F-43m ZnSe(100) on Pnma Sr2Si(001) by r²SCAN+rVV10 → work of separation 1.29 J/m², minimum atom–atom distance between film and substrate 2.37 Å, interfacial dipole energy 1.61 eV